hydroxylated monoclinic HfO2(-111) surface (2.3 terminal OH/nm², 2.3 bridging OH/nm²), surface Hf atom (bonded to 6 O and H, and to C of the adsorbate; 1.6 Å below the adsorbate-free surface's top heavy atom) beside intact adsorbed HfCp2Me2, at a coverage of 0.76/nm²
functional: r2SCAN ΔSCF on r2SCAN+rVV10 geometries
remark: its lab check passed, but had no case like this; less sure for a transition metal in a compound
Hf 4f7/2 relative binding energy (substrate line set to zero): 0.17 eV
initial-state Hf 4f7/2 chemical shift referenced to the substrate signal: 0.20 eV
final-state contribution to the Hf 4f7/2 core-level shift relative to the substrate peak: -0.03 eV